Simulation summary

crystal, symmetry, system, method, remark, result
orthorhombic CsNa2Bi, No. 59, at 1.5 GPa, GGA-PBEsol, -, calculated smallest direct gap 0.346 eV
orthorhombic SeOF2, No. 29, -, r2SCAN+D3(BJ), -, lowest optical phonon at the zone centre (negative if imaginary) 44.83 cm⁻¹
orthorhombic PtSi, Pnma, +4.5% shear strain between [010] and [100], r²SCAN, without LO-TO splitting, highest zone-center phonon 412 cm-1
orthorhombic ZrMoSi, No. 69, -, HSE, -, formation energy -0.5 eV/atom
tetragonal EuZn, No. 123, -, LDA, -, density of states within about 0.4 eV of the Fermi level 2.713 states/eV per atom; largest spin moment on one atom 6.710 μB
tetragonal La2W4PbSiGe2C2, No. 107, -, MACE-MPA-0 (machine-learned potential), -, volume 18 Å³/atom
InSbTe3, Cm, -, PBEsol+D3, -, density of states within about 0.4 eV of the Fermi level 0.265 states/eV per atom
trigonal ordered Ga0.25Al0.75As0.5Sb0.5, No. 156, -, r²SCAN, -, volume 26 Å³/atom
δ′-Ti2N, I41/amd, -1% biaxial strain in the (001) plane, PET-OMat-S (machine-learned potential), -, lowest optical phonon at the zone centre (negative if imaginary) 211.7 cm⁻¹
AuLi4, I4/mmm, -, PET-MAD-S 1.6 (machine-learned potential), -, lowest optical phonon at the zone centre (negative if imaginary) 126.6 cm⁻¹
tetragonal Zr3Au2In, No. 123, -, r2SCAN+rVV10+SOC, -, formation energy -0.5 eV/atom
orthorhombic PbHg2ZnTe3S, No. 25, -, SCAN, doubtful: it includes the strain energy of another functional's geometry, formation energy -0.3 eV/atom
tetragonal Mg5ZnO6, No. 123, +2% biaxial strain in the (001) plane, r²SCAN, -, mean lattice thermal conductivity at 300 K 17.80 W/(m K); lattice thermal conductivity across the c axis at 300 K 20.37 W/(m K); lattice thermal conductivity along the c axis at 300 K 12.65 W/(m K); mean lattice thermal conductivity at 300 K with a single isotope of each element 18.39 W/(m K)
Ta2W4Mo, R-3m, -0.8% uniaxial strain along [0001], r²SCAN, -, lattice constant a 4.519 Å; lattice constant c 19.38 Å; density 17.35 g/cm³; mean distance to the nearest neighbour 2.724 Å; shortest distance from Mo to its first shell of neighbours 2.738 Å; longest distance from Mo to its first shell of neighbours 2.764 Å
alpha-CdSO4, -, -, M06-SX, -, calculated smallest direct gap 6.171 eV
VPd2Ag, P4/mmm, -, PET-OMAD-S (machine-learned potential), -, bulk modulus 169 GPa
rhombohedral Ni5Pd, No. 155, -, HSE, -, density of states within about 0.2 eV of the Fermi level 0.309 states/eV per atom; spin polarisation near the Fermi level -30.54 %; largest spin moment on one atom 0.968 μB
SnSiO4, Pmmm, -, HSE, -, lowest optical phonon at the zone centre (negative if imaginary) -238.9 cm⁻¹
tetragonal Sc2ZrIn, No. 123, -2% biaxial strain in the (001) plane, HSE, doubtful, energy relative to the unstrained cell 3.980 meV/atom
orthorhombic In5GaP5Bi, No. 25, -, r²SCAN, without LO-TO splitting, highest zone-center phonon 330 cm-1
hexagonal Ag5Sn, No. 189, +2% biaxial strain in the (0001) plane, TM, -, density of states within about 0.2 eV of the Fermi level 0.338 states/eV per atom
Cu2STe, P-4m2, -, r2SCAN-L, -, density of states within about 0.2 eV of the Fermi level 0.654 states/eV per atom; mean Fermi velocity 4.482 10⁵ m/s
rhombohedral CdSnSeTe, No. 166, -, PET-OMat-S (machine-learned potential), -, shear modulus (Hill average) 18.83 GPa; Young's modulus (Hill average) 49.75 GPa; elastic constant C11 70.21 GPa; elastic constant C12 33.86 GPa; elastic constant C13 35.57 GPa; elastic constant C33 66.06 GPa
3R-WS2, No. 160, +2.25% shear strain between [11-20] and [0001], GFN1-xTB (tight binding), doubtful: it relaxed to a cell whose proportions differ from the given one's by over 8%, lowest optical phonon at the zone centre (negative if imaginary) 309.3 cm⁻¹